Simulation summary

trigonal Cd2SSe (P3m1, no. 156) (-4.5% biaxial strain in the (0001) plane, other dimensions held) was studied in DFT-PBE, where its min. optical phonon freq. at Γ (imag. as negative) equals 24.18 cm^-1.

Within PW91, WO3 (P4/nmm) is found to have a calculated direct band gap of 0.591 eV. In the lab, WO3 (P21/c) shows a smallest direct gap of 3.5 eV (direct optical gap, photoelectrochemical).

Within SCAN, orthorhombic Hf2MoSi4Ti (Pmmm, no. 47) (at 12 GPa) is found to have a calculated VBM–CBM gap of 0.00 eV.

Within optB88-vdW, trigonal Co7Ge2Si2 (P3m1, no. 156) is found to have a N(E) within ~0.4 eV of EF of 1.017 states/eV per atom, a DOS spin polarization near EF of -13.47 % and a largest atomic spin magnetic moment of 0.620 μ_B.

Within AM05, rhombohedral Ga2Hf3W3 (R32, no. 155) (+1.5% biaxial strain in the (0001) plane, other dimensions held) is found to have a calculated VBM–CBM gap of 0.00 eV.

rhombohedral CuIrSc4Zn2 (R-3m, no. 166) was studied in DFT-PBEsol, where its min. optical phonon freq. at Γ (imag. as negative) equals 87.19 cm^-1.

Within rev-vdW-DF2, trigonal I2Mn (P-3m1, no. 164) (at 6 GPa) (remark: not the ground state) is found to have a magnetic moment per atom of 1.67 μ_B/atom.

Within SevenNet-0 (machine-learned potential), tetragonal CoPtSi2W8 (P422, no. 89) is found to have a G_VRH of 55.40 GPa, a polycrystalline Young's modulus (Hill) of 155.5 GPa, a stiffness matrix element C11 of 349.7 GPa, a stiffness matrix element C12 of 293.8 GPa, a stiffness matrix element C13 of 209.4 GPa and a stiffness matrix element C33 of 322.2 GPa.